1. O2 adsorbed on Rh(211) precovered with 1.7 (MeCp) per nm², 1.78 nm² cell: rev-vdW-DF2 (remark: the layer rearranges into a lower form than its reference; it may split as it lands) nearest-neighbour O_ads–Rh_surf distance 1.93 Å, O–O bond distance in the adsorbate 1.40 Å